Calculated properties

- Mo₂ReS₅Te (Cm, no. 8): rVV10 (remark: doubtful: the cell and its end members may not have kept one structure) E_mix (ref. Mo₃S₅Te and Re₃S₅Te, both Cm) 7.068 meV per atom